compound; symmetry; functional; calculated E_gap [eV]
pyrochlore yttrium pyrogermanate; #227; an optimally tuned hybrid with spin-orbit coupling; 5.98
GdNaO₂; #166; DFT-r2SCAN; 4.57
ScAgSe₂; #164; r2SCAN+rVV10; 0.91
Ni₅ZrO₁₀B₂; #26; DFT-HSE06; 2.77
HgCu₂GeTe₃S; #8; DFT-HSE06; 0.36
CdNi2TeO6; R3; r2SCAN+U; 1.90
iridium trifluoride; #167; DFT-HSE06; 3.30
CrNaF₄; #14; r2SCAN+U; 3.54